PET-OMat-S+D3(BJ) (machine-learned potential) gives SiI3F [No. 62] (at 4.5 GPa) a volume of 28.7 Å³/atom. DFT (PBEsol) predicts that ordered Ta2.75Nb0.25Cr [No. 221] (-2% uniaxial strain along [111]) has a volume of 16.0 Å³/atom. SevenNet-l3i5 (machine-learned potential) gives Sc5Co4Ga [P4/mmm] (+2.4% uniaxial strain along [100]) a volume of 16.2 Å³/atom. PET-OMat-S (machine-learned potential) predicts that HgGa6Al [No. 123] (at 10 GPa) has a volume of 17.0 Å³/atom. r2SCAN meta-GGA gives wolframite-type gallium tantalate [No. 13] (+2% biaxial strain in the (001) plane) a volume of 10.9 Å³/atom. r2SCAN meta-GGA gives ZrSnS4 [No. 115] (-1% uniaxial strain along [001]) a volume of 23.7 Å³/atom. DFT (PBEsol) gives SrAu2P2 [No. 139] a volume of 19.4 Å³/atom. DFT (PBEsol) predicts that BaIn [No. 2] has a volume of 36.1 Å³/atom.